Simulation summary

Experimentally, unstrained Cu2ZnSiS4 (wurtz-stannite, Pmn21) has a band gap of 2.99 eV (indirect, E perpendicular to c, extrapolated to 0 K). We ran DD-RSH-CAM on orthorhombic Cu2ZnSiS4 (-0.75% biaxial strain in the (001) plane) and found that its computed band gap is 3.35 eV.
We ran BLYP on Rb2K2HgP2 (R-3m, No. 166) and found that its volume is 40.7 Å³/atom.
When Ti2NbNi (P4/mmm, No. 123) is calculated with DFT (PBEsol), the lowest optical phonon at the zone centre (negative if imaginary) is 141.7 cm⁻¹, the resistivity from phonons at 300 K (in the basal plane) is 25.27 μΩ cm, the resistivity from phonons at 300 K (along c) is 49.14 μΩ cm, the electron-phonon coupling constant λ is 0.672 and the electrons' mean free path at 300 K is 2.812 nm.
We ran HISS on Pd5PtAg2 (P2/m, No. 10) and found that its lowest optical phonon at the zone centre (negative if imaginary) is 54.77 cm⁻¹.
We ran r2SCAN meta-GGA on BaCa2S3 (Immm, No. 71) and found that its lattice constant a is 4.170 Å, its lattice constant b is 6.039 Å, its lattice constant c is 12.66 Å, its density is 3.268 g/cm³, its mean distance to the nearest neighbour is 2.878 Å and its mean distance from S to its 6 nearest neighbours is 2.987 Å.
When LaTlO3 (P63/mmc, No. 194) (on the lattice of LaInO3) is calculated with HSE06 hybrid DFT, the computed smallest direct gap is 3.069 eV.
When LiFeF6 (P312) (on the lattice of LiRuF6) is calculated with DFT (PBEsol), the magnetic moment is 0.38 μB/atom.
We ran vdW-DF-cx on Au2NiAg3In2 (C222, No. 21) and found that its volume is 17.1 Å³/atom.
When W3Mo3Al2 (P-4m2, No. 115) is calculated with PET-OMat-S (machine-learned potential), the shear modulus (Hill average) is 53.57 GPa, the Young's modulus (Hill average) is 148.9 GPa, the elastic constant C11 is 333.7 GPa, the elastic constant C12 is 144.2 GPa, the elastic constant C13 is 195.7 GPa and the elastic constant C33 is 283.2 GPa.
When MgCu3 (I4/mmm, No. 139) is calculated with DFT (PBEsol), the resistivity times mean free path, ρλ (in the basal plane) is 7.693 10⁻¹⁶ Ω m² and the resistivity times mean free path, ρλ (along c) is 6.977 10⁻¹⁶ Ω m².
When SrCa3S4 (P4/mmm, No. 123) is calculated with PET-OMat-S (machine-learned potential) (remark: without LO-TO splitting), the highest zone-center phonon is 279 cm-1.
When LaPdGa (P-6m2, No. 187) is calculated with MACE-MPA-0 (machine-learned potential), the bulk modulus is 66 GPa.